CoSi2 (space group Fm-3m, #225), Ta interstitial (Ta_i) by GGA-PBEsol (remark: not checked against measurements) → relative formation energy of Ta (most stable site = 0) under extreme Co-rich conditions, at which a native defect forms at no energy cost 0.00 eV, relative formation energy of Ta (most stable site = 0) under extreme Si-rich conditions, at which a native defect forms at no energy cost 0.00 eV, ΔE_f relative to the most stable Ta site (midpoint chemical potentials) 0.00 eV
WI⁻ + O dissociation channel of electron attachment to an isolated WOI molecule by B2GP-PLYP-D3(BJ)//ωB97X-D3(BJ) (remark: not checked against measurements; a ground state's spin is unsure) → thermochemical onset at 0 K 6.07 eV